| compound | symmetry | system | functional | isotropic surface stress f (tensile positive) [N/m] |
|---|---|---|---|---|
| 2-MnP₄(010) surface | P1̄, #2 | P-terminated, with P and Mn beneath | r2SCAN | 1.3 |